## ordered Ga0.5Al0.5Sb (space group #160)
HSE06 results
lattice thermal conductivity along a at 300 K by the Boltzmann equation in HSE06: 44.15 W/(m K)
lattice thermal conductivity along b at 300 K by the Boltzmann equation in HSE06: 44.15 W/(m K)
lattice thermal conductivity along c at 300 K by the Boltzmann equation in HSE06: 41.38 W/(m K)
free path beyond which half of the heat is carried at 300 K by the Boltzmann equation in HSE06: 989.2 nm
mean lattice thermal conductivity with one isotope of each element at 300 K by the Boltzmann equation in HSE06: 44.20 W/(m K)
share of the heat-carrying phonons' scattering that is by four-phonon collisions at 300 K by the Boltzmann equation in HSE06: 17.1 %

## ZnCN2 (space group #122)
HSE06, without spin-orbit coupling results
theoretical band gap in the photodiode: 4.90 eV

## TcSrN3 (space group #15)
G0W0@r2SCAN (with r2SCAN's spin-orbit coupling added) results
theoretical least direct gap by G0W0 with spin-orbit coupling: 2.85 eV
theoretical excess of the least direct gap over the band gap by G0W0 with spin-orbit coupling: 0.06 eV

## TlIn5S6 (space group P21/m)
r2SCAN+rVV10 results
lattice thermal conductivity along a at 300 K by the Boltzmann equation in r2SCAN: 0.53 W/(m K)
lattice thermal conductivity along b at 300 K by the Boltzmann equation in r2SCAN: 0.96 W/(m K)
lattice thermal conductivity along c at 300 K by the Boltzmann equation in r2SCAN: 0.39 W/(m K)
free path beyond which half of the heat is carried at 300 K by the Boltzmann equation in r2SCAN: 4.2 nm
mean lattice thermal conductivity with one isotope of each element at 300 K by the Boltzmann equation in r2SCAN: 0.62 W/(m K)
share of the heat-carrying phonons' scattering that is by four-phonon collisions at 300 K by the Boltzmann equation in r2SCAN: 22.0 %

## Fe3GaGe2 (space group P6/mmm)
r2SCAN results
energy of formation: -0.08 eV per atom

## Sc2TiN3 (space group Immm)
r2SCAN results
density: 4.68 g/cm³
energy above competing phases: 12 meV/atom
cohesive energy: 6.61 eV/atom
states at Fermi level: 0.24 per eV per atom

## LaGeS3 (space group #14)
HSE06, on the structure from r2SCANh results
electronic permittivity in HSE06: 5.98

## PdGeSe (space group #198)
LDA results
energy of formation: -0.46 eV per atom

## Sn2Zr (space group #70), (001) face
r2SCAN+rVV10 results
surface energy: 1.52 J/m²

## WSc2O6 (space group #136)
r2SCAN with the gap of HSE06, with independent particles results
highest principal long-wave refractive index: 2.25
energy of the single oscillator that stands for its dispersion: 7.7 eV

## KAsTeO6 (space group #149)
HSE06 results
volume: 14.7 Å³ per atom

## BaBS3 (space group #14)
r2SCAN+rVV10 results
density: 3.02 g/cm³
energy above competing phases: 64 meV/atom
cohesive energy: 4.83 eV/atom

## ordered PdIn0.5Al0.5 (space group #225)
r2SCAN results
net moment: 0.00 μB per atom

## ordered MoTe0.5Se1.5 (space group #156)
phonons at Γ and the response to a field (r2SCAN+rVV10) results
static permittivity, as AMSET was given it: 14.4
polar phonon's effective energy: 31 meV

## Ga9Rh2Sc3 (space group #71)
r2SCAN results
volume: 16.4 Å³ per atom

## Ge2Te3 (space group #166)
vdW-DF3-opt2 results
net moment: 0.00 μB per atom

## GaMg2AgS4 (space group #31), (100) face
r2SCAN results
surface energy: 0.56 J/m²

## HfGeTe3 (space group #62)
r2SCAN+D4 results
volume: 32.2 Å³ per atom

## Ga4Se3S2 (space group #12)
r2SCAN+rVV10 results
volume: 20.0 Å³ per atom

## SnFe2S4 (space group #62), temperature: 300, grain: 50, mass of: Sn, mass: 28.1
Boltzmann equation in r2SCAN, with Sn's mass set to 28.1 results
mean width of the phonons, as a share of their frequency, at 300 K by the Boltzmann equation in r2SCAN, with one element's mass changed: 5.36 %
share of the lattice thermal conductivity that is tunnelling between modes at 300 K by the Boltzmann equation in r2SCAN, with one element's mass changed: 32.93 %
share of the heat-carrying phonons' scattering that is by four-phonon collisions at 300 K by the Boltzmann equation in r2SCAN, with one element's mass changed: 17.8 %
free path beyond which half of the heat is carried at 300 K by the Boltzmann equation in r2SCAN, with one element's mass changed: 7.4 nm

## GaCo4Mn3 (space group #139), (110) face
r2SCAN results
surface energy: 2.08 J/m²

## TaMoBeB (space group Amm2)
r2SCAN results
volume: 11.3 Å³ per atom

## InZnAsSe (space group #160)
HSE06 results
theoretical band gap: 0.98 eV

## ScSbTe (space group #62), (210) face
r2SCAN+rVV10 results
surface energy: 0.71 J/m²

## orthorhombic MgSiN2 (space group Pna21)
r2SCAN+rVV10 results
energy of formation: -1.42 eV per atom

## Sc8N5 (space group R-3m), (01-12) surface
r2SCAN results
surface energy: 1.31 J/m²

## Mn3Na4Sb2O10 (space group #2)
r2SCAN+U results
remark: without LO-TO splitting
top optical phonon: 636 cm⁻¹

## ordered AlSb0.5P0.5 (space group #122)
r2SCAN+rVV10 results
lattice thermal conductivity along a at 300 K by the Boltzmann equation in r2SCAN: 32.77 W/(m K)
lattice thermal conductivity along b at 300 K by the Boltzmann equation in r2SCAN: 32.77 W/(m K)
lattice thermal conductivity along c at 300 K by the Boltzmann equation in r2SCAN: 30.23 W/(m K)
free path beyond which half of the heat is carried at 300 K by the Boltzmann equation in r2SCAN: 543.0 nm
mean lattice thermal conductivity with one isotope of each element at 300 K by the Boltzmann equation in r2SCAN: 32.31 W/(m K)
share of the heat-carrying phonons' scattering that is by four-phonon collisions at 300 K by the Boltzmann equation in r2SCAN: 7.0 %

## ordered In0.2Ga0.8Sb (space group #44), temperature: 300
r2SCAN results
lattice thermal conductivity along c at 300 K by the Boltzmann equation in r2SCAN: 15.55 W/(m K)
experimental value: In0.2Ga0.8Sb (alloy, F-43m): thermal conductivity 0.068 W/(cm K) (polycrystal, 300 K)

## Cu2Ba2Na3 (space group #166)
rev-vdW-DF2 results
volume: 38.1 Å³ per atom

## ScSmSe3 (space group #63)
HSE06 results
energy of formation: -2.05 eV per atom

## chalcopyrite GaCuTe2 (space group #122)
an optimally tuned hybrid (PBE-based) results
tuned share of exact exchange at short range: 27.7 %
spread of the Wannier function that it's tuned on: 7.45 Å²